{"formula": "CsNa₂Li(N₃)₄", "sg": "C2, #5", "xc": "r²SCAN", "calculated density [g/cm^3]": 2.31, "cohesive energy (E_coh) [eV per atom]": 3.96}